Calculated properties

## orthorhombic platinum nickel silicide (PtNiSi2) (Pmn21), (100)-oriented surface, 7.0 Å film
PBEsol results
vacuum work function: 4.93 eV

## rhombohedral ordered AlP0.25As0.75 (R3m), selenium dopant on a phosphorus site, 1 in 4
SCAN results
remark: doubtful: it includes the strain energy of another functional's geometry
energy of substitution: 0.82 eV

## rhombohedral SnPbSSe (R3m)
PBEsol results
a: 4.182 Å
c: 20.49 Å
D_calc: 7.014 g/cm³
avg. NN distance rNN: 2.921 Å
shortest interatomic distance: 2.881 Å

## cubic Na4Cl3F (Pm-3m)
PBEsol results
atomic volume: 20.1 Å3/atom

## monoclinic molybdenum rhenium sulfide (MoReS4) (Cm), nanosheet, 1 layer
optB88-vdW results
vacuum work function: 4.76 eV

## ordered Sn0.5Ge0.5S1.25Se0.75, nanosheet
PBEsol results
alloy formation energy referenced to the corresponding Sn4S5Se3 and Ge4S5Se3 sheets: 17.94 meV atom⁻¹

## trigonal niobium titanium nitride (NbTiN2) (P-3m1), (10-10)-oriented surface, 5.0 Å film
PBEsol results
avg. NN distance rNN: 2.041 Å
distance between the top and bottom atomic planes of the slab: 3.705 Å
shortest interatomic distance: 1.963 Å

## trigonal ordered W0.5Mo0.5Se1.25Te0.75 (P3m1), chlorine dopant on a selenium site (site 4 of 5), 1 in 15
PBEsol results
remark: doubtful
total spin magnetic moment of the cell: 0.000 μB
maximum local spin moment: 0.000 μB

## InSb-I, (110)-oriented surface, 7.0 Å film
PBE results
avg. NN distance rNN: 2.867 Å
distance between the top and bottom atomic planes of the slab: 5.230 Å
shortest interatomic distance: 2.855 Å

## monoclinic ordered Mg0.5Cd0.25Zn0.25O (Cm), neutral zinc vacancy defect, 32-atom cell, from the pure elements
PET-OMat-S+D3(BJ) (machine-learned potential) results
E_form: 5.83 eV

## trigonal niobium carbide (Nb2C) (P-3m1), neutral niobium vacancy defect, 27-atom cell
PBE results
N(E) within ~0.4 eV of EF: 0.554 states/eV per atom

## 4H-Ge, (0001)-oriented surface, 13.1 Å film, hydrogen-capped
HSEsol results
computed lowest direct bandgap: 0.870 eV